Task: estimate the HISS result for the (010) surface plane of monoclinic CdZnSeTe (space group Cc, #9) (4.3 Å film).
Answer: VBM depth below vacuum 6.44 eV

Task: estimate the rev-vdW-DF2 result for monoclinic WSnS4 (space group C2/m, #12).
Answer: ΔEf -0.43 eV/atom

Task: estimate the DD-PBE0 result for a neutral Ga vacancy in SrGa2S2Se2 (space group Cccm) (42-atom cell).
Answer: theoretical largest spacing between adjacent energy levels near the Fermi level 1.315 eV, M_tot per cell 1 Bohr magnetons and maximum local spin moment 0.355 Bohr magnetons

Q: What does LDA give for the (001) surface of ScTi3 (space group Pmmn) (10.4 Å film) (remark: doubtful: it includes the strain energy of another functional's geometry)?
A: The γ_surf is 1.80 J m⁻².

Task: estimate the HSE result for the (11-20) surface plane of rhombohedral Li4ZnN2 (space group R-3m, #166) (3.6 Å film).
Answer: VBM depth below vacuum 3.58 eV

Q: What does r²SCAN give for triclinic RbMnO2 (space group P-1, #2) (remark: not the ground state)?
A: The maximum local spin moment is 3.347 Bohr magnetons.

Task: estimate the r²SCAN result for the (110) surface plane of cubic MgYAuAg (space group F-43m, #216) (7.3 Å film).
Answer: near-Fermi-level density of states (DOS, window half-width ≈ 0.2 eV) 0.596 states/eV per atom

Q: What does HISS give for a neutral Ag-on-Pd antisite in PdAg3 (space group Pmmn) (32-atom cell)?
A: The near-Fermi-level density of states (DOS, window half-width ≈ 0.4 eV) is 0.209 states/eV per atom.